bare bixbyite In2O3(111), ligand transfer O* + NbCl5 → O-NbCl4* + Cl*, which hands Cl to a top In atom (originally bonded to 5 O), 1.78 nm² cell; transition-state theory on HSE06-D3(BJ)//r2SCAN+rVV10 (remark: not checked against measurements; a higher saddle may lie on the way); base-10 logarithm of the forward rate constant in s⁻¹ at 150 °C, with the adsorbed state as the initial state: 0.1; base-10 logarithm of the forward rate constant in s⁻¹ at 250 °C, with the adsorbed state as the initial state: 2.4; base-10 logarithm of the forward rate constant in s⁻¹ at 350 °C, with the adsorbed state as the initial state: 3.9
adsorbate-free Si-terminated Ge(001) surface with 2×1 periodicity, reaction SiH4(g) → SiH3* + H* (dissociative adsorption) at the two atoms of one dimer (bare Si and bare Si), slab model with a 2.56 nm² lateral cell; transition-state theory on rev-vdW-DF2//r2SCAN+rVV10 (remark: r2SCAN+rVV10 missed its lab check on barriers); decadic logarithm of the rate per available site in 1/s, from the gas phase over the barrier, at 1 Torr and 300 °C: 2.5; decadic logarithm of the rate per available site in 1/s, from the gas phase over the barrier, at 1 Torr and 400 °C: 2.6; decadic logarithm of the rate per available site in 1/s, from the gas phase over the barrier, at 1 Torr and 500 °C: 2.6; base-10 logarithm of the rate constant (s⁻¹) at 300 °C, with the adsorbed state as the initial state: 9.7; base-10 logarithm of the rate constant (s⁻¹) at 400 °C, with the adsorbed state as the initial state: 10.0; base-10 logarithm of the rate constant (s⁻¹) at 500 °C, with the adsorbed state as the initial state: 10.3
Ru thermal ALD on Ru(0001) with Ru(Me-amd)2(CO)2 as the precursor and CH3CH2OH as the co-reactant, doses: 10 Pa for 2 s then 100 Pa for 10 s, with 5 s purges, Me-amd: N,N'-dimethylacetamidinate; a mean-field microkinetic model on r2SCAN+rVV10//rev-vdW-DF2 (worse than guessing on published processes) (remark: this model missed its lab check; the model has no sink for the precursor's carbon, so any that stays limits growth; no growth of Ru, with solid C favoured; that may be false, as this functional puts deposition too far uphill); net Ru loading per cycle at T = 100 °C: 0.00 atoms/nm²; net Ru loading per cycle at T = 200 °C: 0.00 atoms/nm²; net Ru loading per cycle at T = 300 °C: 0.00 atoms/nm²; net Ru loading per cycle at T = 400 °C: 0.00 atoms/nm²
Ge-doped polar orthorhombic ZrO2 (Pca2₁) with Ge on 6.25% of cation sites, (111) growth plane, -1% biaxial strain, disorder represented by a single quasi-random Zr30Ge2O64 supercell; LDA (remark: not checked against measurements); average clamped static dielectric constant: 25.2; out-of-plane static relative permittivity of the film, strain-clamped: 26.9; average high-frequency dielectric constant ε∞: 5.45; long-axis (a) static dielectric constant, strain-clamped: 20.3; static dielectric tensor component ε22 at constant strain: 26.6; static k value along the polar c axis at fixed strain: 28.8
(-111)-oriented monoclinic HfO2 after surface hydroxylation (2.3 × 10¹⁴ terminal and 2.3 × 10¹⁴ bridging OH groups/cm²), N atom (in C6H17HfN2O; bonded to 2 C and Hf, and to Hf of the surface) of the adsorbed product of the step O-Hf(NEtMe)3* + H2O → O-Hf(NEtMe)2(OH)* + HNEtMe (earlier: Hf(NEtMe)4 binds at O-H and loses NEtMe as HNEtMe), areal coverage of 0.76 per square nanometer; HSE06 ΔSCF on r2SCAN+rVV10 geometries (remark: not checked against measurements; the product may have lower forms); change in N 1s binding energy from its value for N bonded to 2 C and one Hf in tetrakis(ethylmethylamido)hafnium(IV) vapour: 0.32 eV
polar orthorhombic (Pca21) Hf0.5Zr0.5O2 with W on 12.5% of the cation sites and compensating vacancies on 6.25% of the cation sites, stress-free, one quasi-random Zr14Hf12W4O64 cell; r²SCAN (remark: not checked against measurements; the polar phase is strongly distorted); calculated E_gap (counting any defect levels): 2.91 eV
CoSi2 [Fm-3m], randomly placed Ge atoms on Si sites, 12.1 per 100 lattice sites, or 18% of the Si sites; r2SCAN on PBEsol geometries; Fermi-level DOS per atom: 0.31 states/(eV atom)
reaction Ni(iPr-dad)2(g) + 2 SiH3N(CH3)2(g) → NiSi2(s) + iPr-dad(g) + CH3CHCH2(g) + 5/3 CH2CCH2(g) + 4 HCN(g) + 26/3 H2(g), iPr-dad: 1,4-diisopropyl-1,4-diazabutadiene; RPBE//rev-vdW-DF2 (remark: this method missed its lab check, putting depositions too far uphill); E_elec(products) − E_elec(reactants): 8.79 eV; Gibbs free energy change at 200 °C for gaseous reactants and products each at 1 bar: -2.23 eV; Gibbs free energy change at 300 °C for gaseous reactants and products each at 1 bar: -4.13 eV; Gibbs free energy change at 400 °C for gaseous reactants and products each at 1 bar: -6.04 eV
Sr-doped wurtzite ZnO with Sr on 16.7% of cation sites, stress-free, Zn40Sr8O48 SQS supercell, one configuration; r2SCAN+rVV10 (remark: not checked against measurements); vL along c at constant D: 5.76 km/s
gaseous AlMe2(CH2Ph), name: (benzyl)dimethylaluminium; PBE0-D3(BJ)//ωB97X-D3(BJ) (remark: not checked against measurements); AEA: 0.30 eV; E(neutral) − E(anion) at the anion's equilibrium geometry: 1.01 eV
the (31-42) twin boundary in hcp Hf; r²SCAN (remark: this method missed its lab check; may depend on the cell's size); grain boundary energy per unit area: 0.923 J/m2; interfacial excess volume per unit area: 0.17 Å
H/Si(100)-(2×1) at one H per dimer atom, methylsilane adsorbed, 1.18 nm² periodic slab, gas held at 10 Pa; transition-state theory on optB88-vdW//r2SCAN+rVV10 (remark: not checked against measurements); log₁₀ of the equilibrium fractional surface coverage of the undissociated molecule at 250 °C, reactions excluded: -8.4
Ga-O bond breaking by HF(aq) plus H3O⁺(aq) in Ga2O3 modeled as a Ga(OH)F(H2O)-OGa(OH)2(H2O) cluster, with 3 extra waters treated explicitly, 1 mol L⁻¹ preassembled etchant, metal first coordinates the incoming group; r2SCAN-D4/SMD//B3LYP-D4 (remark: this method missed its lab check; includes the metal's uptake of water; the metal may hold too few waters; forms with a further bridge, which can be much lower, were left out); relative Gibbs energy of the pre-reactive complex (25 °C, separated reactants as zero): -45.9 kJ mol⁻¹; Gibbs free energy of the first transition state (Ga-F bond formation) relative to the separated reactants at 25 °C: -29.4 kJ mol⁻¹; Gibbs free energy of the intermediate (bond intact, new non-water ligand on the metal) relative to the separated reactants at 25 °C: -74.5 kJ mol⁻¹; G_rel of transition state 2 (H transfer and Ga–O bond rupture, 25 °C, zero at the isolated reactants): -37.2 kJ mol⁻¹; product-complex free energy at 25 °C, referenced to the free reactants: -47.8 kJ mol⁻¹
half-Heusler LiInSn, structure optimized with r2SCAN; LAK + Boltzmann transport with a constant mean free path (remark: not checked against measurements; its Fermi surface is small, so slight doping could change this greatly); transverse orbital magnetoresistance Δρ/ρ at Bλ = 100 T nm (averaged over three axes): 16 %; transverse orbital magnetoresistance Δρ/ρ at Bλ = 1000 T nm (averaged over three axes): 570 %; orbital Δρ∥/ρ0 averaged over three axes at Bℓ = 100 T·nm: 13 %; orbital Δρ∥/ρ0 averaged over three axes at Bℓ = 1000 T·nm: 170 %
bare RuAl(110) surface, Cl atom (in Cl3Hf; bonded to Hf; Cl-Hf 2.33 Å) of reacted HfCl4 (split into Cl3Hf (on Al and Ru) and Cl (on Al and Ru)), areal coverage of 1.00 per square nanometer; r2SCAN+rVV10 (remark: other products may be lower); height z (z = 0 at the top heavy atom of the adsorbate-free surface): 3.7 Å
GaN:S (P6₃mc) with [S] = 9.2×10²⁰ cm⁻³ (2.08% of N sites), regularly spaced neutral dopants, constrained to the pristine r2SCAN cell, no SO coupling; TASK on r2SCAN geometries (remark: not checked against measurements); band velocity at EF normalised to the undoped value after correction for band folding by the dopant array: 0.99; spectral weight of the unfolded band at the Fermi surface: 96 %; S contribution to the band at the Fermi level: 0.6 %; fraction of the band on the replaced host atom prior to doping, at the Fermi surface: 1.3 %